First-principles data

Formula & Symmetry & Case & Method & Remark & Result \\
\hline
reactant complex for HfI₄ + cyclo[OSiH₂OSiH₂] → Hf(OSiH₂OSiH₂I)I₃ in the gas phase & - & singlet; second reactant: a molecular model of a siloxane ring of two Si; surface modeled: silica & r2SCAN-D4//ωB97X-D3(BJ) & not checked against measurements & enthalpy at 298 K relative to the separated reactants -74.8 kJ/mol \\
the gas-phase dissociation VCl3(NCO)⁺ → VCl2(NCO) + Cl⁺ & - & - & ωB97M-V//ωB97X-D3(BJ) & not checked against measurements & dissociation energy at 0 K 6.62 eV \\
Si₂Cl₆ on the bare (110) surface of rutile SnO₂ & - & coverage 0.78 per nm², reacted: split into SiOCl3 (with O from the surface, unbound), SiCl2 (on O) and Cl (on Sn), 1 Si-Si and 1 Si-Cl bonds opened & r2SCAN+rVV10 & not checked against measurements; electrons probably enter the slab's conduction band, so it's sensitive to the cell and method; depends on the slab's thickness; other products may be lower & reactive adsorption energy from the gas (negative if exothermic) -5.22 eV \\
amorphous 5:1:3 indium-gallium-zinc oxide & - & O atom (bonded to 4 In; to 3 In without the defect; 3.57 Å from the defect) at an O vacancy holding two H (charge +2; as one H on metal and a hydroxyl; the missing O was bonded to 3 In and 1 Ga; nearest metals Ga at 1.8 Å, In at 2.3 Å, In at 2.3 Å, In at 2.3 Å and In at 3.5 Å) & r2SCAN meta-GGA & not checked against measurements; a learned potential made the glass; without the cell's charged background, about 0.2 eV higher per unit of positive charge; with the core hole its sign may differ & initial-state O 1s binding-energy shift (relative to its element's mean in the defect-free film) 0.01 eV; initial-state O 1s binding-energy shift (relative to the same atom without the defect) 0.02 eV \\
β-Si3N4(0001) with 6.0 NH2 and 6.0 NH per nm² & - & band of the antisymmetric C-H stretch of CH3 bonded to Si (4 modes per cell) at the reacting site after the step N-H* + SiMe3Cl → N-SiMe2Cl* + CH4, 1.5 nm² cell & HSE06-D3(BJ) & the product may have lower forms & mean length of the stretching bonds 1.093 Å \\
a-In-Zn-O (cation ratio In:Zn = 1:1) & - & In atom (neighbours O at 2.12, 2.13, 2.15, 2.20 and 2.23 Å; nearest metal Zn at 3.11 Å; 3.04 Å from the defect) at interstitial H (charge +1; as a hydroxyl; nearest metals In at 2.6 Å, Zn at 2.6 Å, In at 2.7 Å, In at 2.9 Å and In at 3.0 Å) & LAK ΔSCF on r2SCAN geometries & not checked against measurements; a learned potential made the glass; includes a lasting rearrangement of the glass; without the cell's charged background, about 0.2 eV higher per unit of positive charge & core-level In 3d binding-energy shift (relative to its element's mean in the defect-free film) 0.14 eV \\
atomic I adsorbed on Si-terminated Mo3Si(110) & - & - & r2SCAN+rVV10//rev-vdW-DF2 & the same calculation in rev-vdW-DF2 missed its lab check & adsorption energy (negative if bound) -2.55 eV; formation energy (against HI(g) and H2(g)) -1.46 eV \\
3C-SiC (F-43m) with N on 3.12% of the Si sites (1.5×10²¹ cm⁻³) & - & periodic array of neutral dopants, at the undoped r2SCAN lattice, site symmetry 3m, no spin-orbit coupling & r2SCAN meta-GGA & not checked against measurements & shift on doping of the lowest level into which the conduction band edge splits (minority spin) -0.015 eV; spectral weight of the lowest level into which the conduction band edge splits (minority spin) 24 %; shift on doping of the second-lowest level into which the conduction band edge splits (minority spin) 0.144 eV; spectral weight of the second-lowest level into which the conduction band edge splits (minority spin) 65 % \\
4H-SiC & P6₃mc & Wᵢ, polytype 4H, total charge Q = +2 & r2SCAN meta-GGA & such values missed their lab check & initial-state C 1s binding-energy shift from the perfect crystal (one atom 2.1 Å from the defect's centre) 1.59 eV; initial-state C 1s binding-energy shift from the perfect crystal (one atom 2.2 Å from the defect's centre, the lower in value of 2 sorts there) 1.55 eV; initial-state C 1s binding-energy shift from the perfect crystal (one atom 2.2 Å from the defect's centre, the higher in value of 2 sorts there) 1.61 eV; initial-state C 1s binding-energy shift from the perfect crystal (mean over 2 atoms 2.3 Å from the defect's centre) 1.67 eV; initial-state C 1s binding-energy shift from the perfect crystal (one atom 2.4 Å from the defect's centre) 1.61 eV; initial-state C 1s binding-energy shift from the perfect crystal (one atom 3.6 Å from the defect's centre) 0.76 eV \\
aqueous cleavage of the Zr-O bond of Zr(OH)3-OSi(OH)3 (a cluster model of a silicate of Zr) by acid hydrolysis with H3O⁺ & - & explicit solvation by 3 extra waters, 1 molar etchant, hydrolytic mechanism & r2SCAN-D4/SMD//B3LYP-D4 & this method missed its lab check; includes the metal's uptake of water; the metal may hold too few waters; forms with a further bridge, which can be much lower, were left out & Gibbs energy of the reactant complex relative to the separated reactants (25 °C) -55.9 kJ/mol; Gibbs energy of the transition state relative to the separated reactants (Zr-O breaks, 25 °C) 1.1 kJ/mol; Gibbs energy of the product complex relative to the separated reactants (25 °C) -32.3 kJ/mol \\
a-Al₂O₃ with OH coverage of 7.2 nm⁻² & - & surface O atom (bonded to H and 2 Al; donating an H bond to O; 2.5 Å below the adsorbate-free surface's top heavy atom) beside intact adsorbed GaCl3, surface coverage 0.90 nm⁻² & PBEsol ΔSCF on r2SCAN+rVV10 geometries & its lab check passed, but had no case like this; one small patch, and a learned potential made the glass; the surface is metastable, as it has a lower form; a bond of the surface opens & core-level O 1s binding energy (from the vacuum level of the adsorbate-free surface, calibrated to one measured line) 537.88 eV; core-level O 1s binding-energy shift (relative to the substrate's own line) 1.84 eV \\
3-atom Co cluster on Si(100)-(2×1):H with one H on each dimer atom & - & lowest-energy configuration found, surface reaction allowed & r2SCAN+rVV10 & this method missed its lab check; an atom lies within the surface; it reacts with the surface, and a lower structure may well be missing; the reference is hcp Co, though this method puts fcc lower & energy per atom relative to the bulk metal 1.21 eV \\
monoclinic HfO₂ & - & Coᵢ, charge 0, spin 1/2, about C1 symmetry, nucleus: Co with 4 O at 1.92 to 2.16 Å and 5 Hf at 2.60 to 2.75 Å, part of the defect and with the most spin & PBEsol on HSE06 geometries & transition-metal guests' couplings missed their lab check; the orbital term is left out, and may be large & isotropic ⁵⁹Co hyperfine coupling a 10.1 MHz; axial ⁵⁹Co hyperfine coupling b (A∥ = a + 2b) 135 MHz \\
gas-phase dissociative electron attachment e⁻ + iPrCp → C8H10 (SMILES CC(C)C1=CC=C[C]1) + H⁻ & - & parent molecule: isopropylcyclopentadienyl radical & ωB97M-V//ωB97X-D3(BJ) & not checked against measurements & thermochemical threshold energy at 0 K 4.12 eV \\
interstitially dissolved carbon at the asymmetric 22° boundary between (10 9̄ 1̄ 7) and (5 1̄1 6 7) facing planes in hcp ruthenium & - & 101 sites prescreened with a machine-learned potential, this one at rank 3 from the most stable, 0.84 solute atoms per square nanometre & LAK + Landauer transport & the same calculation in r2SCAN missed its lab check on pure metals' clean boundaries & specific resistance added to the clean boundary's -0.015 fΩ m²; specific resistance 0.649 fΩ m²; mean electron reflection probability (incident from the (10 -9 -1 7) grain) 50.2 %; mean electron reflection probability (incident from the (5 -11 6 7) grain) 51.4 %; Landauer conductance per area 0.7831 ×10¹⁵ S/m² \\
diamond-cubic C Σ3 (771)/(113)[11̄0] ATGB & - & - & r2SCAN meta-GGA & from thin grains and few k-points, so it can be tenths of an eV off; the two grains' band edges are offset, which narrows the gap; a lower structure may exist; may depend on the cell's size & highest occupied level relative to the bulk valence band maximum -0.02 eV; lowest empty level relative to the bulk conduction band minimum -2.38 eV \\